Computed values

formula & system & functional & remark & result \\
\hline
H3O⁺-assisted aqueous-phase cleavage of the Si-O bond at Si(OH)2-O in the ring Si(OH)2O(SiH2O)4 by H3PO4, standing for SiO2 & 1 M pre-complexed etchant, +3 explicit H2O, associative route & ωB97M-V/SMD//B3LYP-D4 & this method missed its lab check; the vibrations don't confirm a saddle & electronic energy of the third saddle point (Si-O breaking) relative to the separated-reactant limit -16.1 kJ mol⁻¹ \\
reaction of the HF2⁻ anion with GaF2(H2O)–NHGa(OH)2(H2O) (model compound for GaN) that cleaves the Ga–N linkage in water & plus 3 explicit H2O, etchant conc. 1 M, route beginning with attachment of the incoming group to the metal & ωB97M-V/SMD//B3LYP-D4 & this method missed its lab check; no saddle was found, so a constrained structure stands in for it; includes the metal's uptake of water; the metal may hold too few waters; forms with a further bridge, which can be much lower, were left out & electronic energy of the third saddle point (Ga-N breaking) relative to the separated-reactant limit -55.6 kJ mol⁻¹ \\
aqueous-phase oxidation of GaCl2(H2O)-PH2 (a model cluster for GaP) with H2O2 at the Ga-P bond & reactants plus 3 explicit H2O, etchant conc. 1 M, multistep oxidative route & ωB97M-V/SMD//B3LYP-D4 & this method missed its lab check; probably too high, as this functional overestimates saddles with a long O-O bond; includes the metal's uptake of water; the metal may hold too few waters & electronic energy of the third transition state relative to the separated reactants (P-O forms, Ga-P breaks, O-O breaks and H transfer) 51.2 kJ/mol \\